DFT results

[PET-OMat-S (machine-learned potential)] Au3CuSn4 (P-3m1), In substituting for Sn (next to 3 Au and 3 Cu), 1 in 16: substitution energy = -0.09 eV
[r²SCAN+D4] Zn6S5Se (Cm), sulfur-site phosphorus (site 1 of 5), 1 in 10 (remark: doubtful: it includes the strain energy of another functional's geometry): substitution energy = 2.66 eV
[PET-OMat-S (machine-learned potential)] iron cobalt nickel boride (Fe2CoNi3B6) (Amm2), nickel-site palladium (site 2 of 2), 1 in 6: substitution energy = 1.11 eV
[DFT-PBEsol] Al2AsSb (P-4m2), antimony-site tin, 1 in 8: substitution energy = 1.21 eV
[vdW-DF] Zr10Al3Sb3 (P-62m), Ge substituting for Al, 1 in 6 (remark: doubtful: it includes the strain energy of another functional's geometry): substitution energy = -0.61 eV
[PET-OMat-S+D3(BJ) (machine-learned potential)] magnesium zinc selenide (MgZnSe2) (R-3m), selenium-site bromine, 1 in 26: substitution energy = -0.71 eV
[PET-MAD-S 1.6+D3(BJ) (machine-learned potential)] marcasite-type ruthenium diantimonide, antimony-site tin, 1 in 16: substitution energy = 0.37 eV
[TPSS] Si7C (R3), carbon-site arsenic, 1 in 4 (remark: doubtful: it includes the strain energy of another functional's geometry): substitution energy = -0.66 eV
[r²SCAN+rVV10] W4SeTe7 (P3m1), tungsten-site antimony (site 2 of 4), 1 in 12 (remark: doubtful: it includes the strain energy of another functional's geometry): substitution energy = 3.23 eV
[PBEsol+D3(BJ)] aurous bromide (AuBr), bromine-site iodine in a sheet, 1 in 18 (remark: doubtful: it includes the strain energy of another functional's geometry): substitution energy = -0.03 eV
[SevenNet-l3i5 (machine-learned potential)] scandium indium nitride (Sc3InN4) (R-3m), nitrogen-site carbon (next to 3 In and 3 Sc), 1 in 16: substitution energy = 2.41 eV
[DFT-PBEsol] SnSi5C6 (P3m1), silicon-site indium (site 5 of 5), 1 in 15 (remark: doubtful: it includes the strain energy of another functional's geometry): substitution energy = 3.18 eV
[PW91] GeSnO4 (Cmmm), germanium-site bismuth, 1 in 4 (remark: doubtful: it includes the strain energy of another functional's geometry): substitution energy = 2.38 eV
[r²SCAN+D3(BJ)] tantalum molybdenum sulfide (TaMo3S8) (P-6m2), sulfur-site chlorine (site 1 of 4), 1 in 24: substitution energy = -0.60 eV
[revPBE+D3] PbSn3O4, Cu substituting for Pb in a sheet, 1 in 4 (remark: doubtful: it includes the strain energy of another functional's geometry): substitution energy = 1.59 eV
[DFT (r2SCAN)] cadmium zinc sulfide (CdZn2S3) (I-4m2), sulfur-site arsenic (next to 2 Cd and 2 Zn), 1 in 15: substitution energy = 2.51 eV